Sc₂TaS₅ (P2/c) / r2SCAN+rVV10 / formation energy per atom -1.81 eV atom⁻¹
Cu₂RuO₃ (Pnna) / r²SCAN / formation energy per atom -0.72 eV atom⁻¹
2H-VS₂ (P6₃/mmc) / r2SCAN+rVV10 / formation energy per atom -1.05 eV atom⁻¹
Li₃Nd₃Sb₄ (R3m), no spin / r2SCAN+rVV10 / formation energy per atom -1.02 eV atom⁻¹
BiCo₂GaO₅ (Cmcm) / r2SCAN+U+rVV10 / formation energy per atom -1.47 eV atom⁻¹
Li₁₁TiP₅ (Cm) / r²SCAN / formation energy per atom -0.83 eV atom⁻¹
Mn₃Os₃Ga₂ (P4̄m2) / r²SCAN / formation energy per atom -0.14 eV atom⁻¹
PtSb4Si4Te11 (P1) / r2SCAN+rVV10 / formation energy per atom -0.12 eV atom⁻¹
CsMnP (P4/nmm) / r2SCAN+rVV10 / formation energy per atom -0.69 eV atom⁻¹
Co2FeSbO6 (Pna21) / r2SCAN+U / formation energy per atom -1.53 eV atom⁻¹
BiRuO4 (Pbcn) / r²SCAN / formation energy per atom -1.21 eV atom⁻¹
Cu₂SnPS₄F (P2₁/c), no spin / r2SCAN+rVV10 / formation energy per atom -0.70 eV atom⁻¹
FeRh₂H (Immm) / r²SCAN / formation energy per atom 0.01 eV atom⁻¹
RuWO4 (P-421m) / r2SCAN+rVV10 / formation energy per atom -1.81 eV atom⁻¹
Sc₂Si₂N₄Se (P2₁) / r2SCAN+rVV10 / formation energy per atom -1.54 eV atom⁻¹
LaTiVO₆ (P1̄) / r²SCAN / formation energy per atom -3.27 eV atom⁻¹
alpha-MgH₂ / r2SCANh / formation energy per atom -0.27 eV atom⁻¹ [lab value: formation enthalpy -75.3 kJ/mol (rutile)]
Cu2RuS3 (Cc) / r2SCAN+rVV10 / formation energy per atom -0.31 eV atom⁻¹
Pt₂Se (P4/nmm) / r2SCAN+rVV10 / formation energy per atom 0.01 eV atom⁻¹
Zr₂O₄(CO₂) (R3̄m) / r2SCAN+rVV10 / formation energy per atom -2.81 eV atom⁻¹
MnZn₂Ga₂P₄ (P222₁) / r2SCAN+rVV10 / formation energy per atom -0.42 eV atom⁻¹
Bi₂IrTe₅ (P3̄m1) / r2SCAN+rVV10 / formation energy per atom -0.23 eV atom⁻¹
HgCdS2 (P-4m2) / r2SCAN+rVV10 / formation energy per atom -0.49 eV atom⁻¹
Ba₂NiGe₂P₅ (P1̄) / r²SCAN / formation energy per atom -0.65 eV atom⁻¹